Within MS-B86bl, a neutral palladium vacancy (Vac(Pd)) in Co1 Pd1 V6 (Pm-3) (32-atom cell) is found to have a density of states within about 0.4 eV of the Fermi level of 1.179 states/eV per atom.